Computed values

MgSnP2 in P-4m2, (102) slab by r2SCAN meta-GGA (remark: may be polar) -> surface energy σ 0.81 J/m2
Ti2WRe in Fm-3m, (111) slab by DFT (PBEsol) -> surface energy σ 2.85 J/m2
Hf3GeN in Cmcm, (130) slab by r2SCAN meta-GGA -> surface energy σ 1.63 J/m2
rutile SnO2, (310) slab by r2SCAN+rVV10 -> surface energy σ 1.88 J/m2
NiP in Fm-3m, (211) surface, no spin by r2SCAN meta-GGA -> surface energy σ 0.52 J/m2
PaTe5 in Cmcm, (041) slab by r2SCAN+rVV10 -> surface energy σ 0.19 J/m2
chalcopyrite CdGeAs2, (116) slab by r2SCAN+rVV10 -> surface energy σ 0.75 J/m2
ReMn2B in Cmcm, (021) surface by r2SCAN meta-GGA -> surface energy σ 2.47 J/m2
Li3Mg4Ti2Nb3Ag6Sn2 in P4/mmm, (001) slab by r2SCAN meta-GGA -> surface energy σ 0.82 J/m2
NaMgBrCl2 in Pnma, (010) surface by r2SCAN meta-GGA -> surface energy σ 0.25 J/m2
CsBaVO4 in Pnma, (101) slab by r2SCAN meta-GGA -> surface energy σ 0.41 J/m2
ZrTe3 in Cmcm, (150) slab by r2SCAN+D4 (remark: perhaps lowered by a distortion) -> surface energy σ 0.18 J/m2
LiNiSi in Pnma, (011) slab, NM calculation by r2SCAN meta-GGA -> surface energy σ 1.08 J/m2
AlGe8Sb in Pmn2_1, (010) slab by r2SCAN+rVV10 -> surface energy σ 0.78 J/m2
CdBe3Te4 in I-42m, (110) surface by r2SCAN meta-GGA -> surface energy σ 0.36 J/m2
hcp Co in P63/mmc, (0001) surface by r2SCAN meta-GGA -> surface energy σ 2.18 J/m2; vs experiment: Co (β (HCP), P63/mmc): mean surface energy 2.1 J/m²
La2CuFeO6 in R-3, (01-15) slab by r2SCAN meta-GGA (remark: may be polar) -> surface energy σ 1.27 J/m2
WSeS in P-6m2, (0001) slab by r2SCAN+rVV10 -> surface energy σ 0.19 J/m2
AlGe2As in Pmn2_1, (100) slab by r2SCAN meta-GGA -> surface energy σ 1.03 J/m2
Li8Sb in P-3m1, (0001) slab by r2SCAN meta-GGA -> surface energy σ 0.49 J/m2
Ca4LaBiTa2O12 in P2_1, (001) slab by r2SCAN meta-GGA -> surface energy σ 0.77 J/m2
LuHfAu4 in P4/mmm, (111) slab by r2SCAN meta-GGA -> surface energy σ 1.42 J/m2
NaCaTi2W2Co4GeAs5 in Pm, (001) slab, NM calculation by r2SCAN meta-GGA -> surface energy σ 0.86 J/m2
K3Pb5ThF17 in P1, (100) slab by r2SCAN meta-GGA -> surface energy σ 0.39 J/m2
Ca2GeSe4 in Pnma, (121) slab by r2SCAN meta-GGA -> surface energy σ 0.47 J/m2
Mg3Hg in Pm-3m, (211) slab by r2SCAN meta-GGA -> surface energy σ 0.72 J/m2
Ba2PbSbO6 in C2/m, (10-1) slab by r2SCAN meta-GGA -> surface energy σ 0.54 J/m2
Na2Sn2S3 in I2_13, (111) slab by r2SCAN+rVV10 (remark: may be polar) -> surface energy σ 0.51 J/m2
Sc3MnCo4Ru4Al4 in P-43m, (100) surface by r2SCAN meta-GGA -> surface energy σ 2.11 J/m2
KLuMo2O8 in Pbcn, (031) surface by r2SCAN meta-GGA -> surface energy σ 0.44 J/m2
Hf2IrAl3 in Ama2, (320) slab by r2SCAN meta-GGA -> surface energy σ 2.12 J/m2
Sb4O4BrF3 in P2_1/m, (10-2) slab by r2SCAN+rVV10 -> surface energy σ 0.20 J/m2